a mean-field microkinetic model on r2SCAN+rVV10//rev-vdW-DF2 (worse than guessing on published processes) predicts that thermal Ru ALD on the Ru(10-11) surface with Ru(EtCp)(DMPD) precursor followed by O$_{3}$ co-reactant (doses: 10 Pa for 2 s then 100 Pa for 10 s, with 5 s purges, dmpd: 2,4-dimethylpentadienyl) (remark: this model missed its lab check; the model has no sink for the precursor's carbon, so any that stays limits growth; saturation is unsure, as dense layers rebuild the surface; self-limited growth) has a net Ru deposition per ALD cycle at 300 °C of 1.3 atoms/nm² and a net Ru deposition per ALD cycle at 400 °C of 1.4 atoms/nm².